First-principles data

pristine Ru(0001), tricarbonyl(2,3-dimethylbutadiene)ruthenium adsorbed on a full inhibitor layer of aniline (bound by aniline → C6H6N* + ½ H2; 1.9 per nm²), 1.57 nm² surface unit cell; r2SCAN+rVV10 (remark: it binds more strongly between the inhibitors); nearest-neighbor distance from the molecule's H to surface Ru 2.77 angstrom; precursor Ru height relative to the top of the undisturbed layer (highest heavy atom) 3.2 angstrom; q_Bader of the adsorbed molecule -0.06 e